Simulation summary

CuAu-type In<sub>0.5</sub>Ga<sub>0.5</sub>P by B3LYP => computed E<sub>g</sub> (direct) 1.871 eV; vs experiment: In0.5Ga0.5P (alloy, F-43m): band gap = 1.9 eV (298 K, direct, random alloy (disordered Ga/In))
hexagonal ordered W<sub>0.5</sub>Mo<sub>0.5</sub>O<sub>2</sub> [P-6m2] by optB88-vdW => wavenumber of the lowest-lying optical phonon at the Brillouin zone centre (negative if imaginary) 29.87 cm⁻¹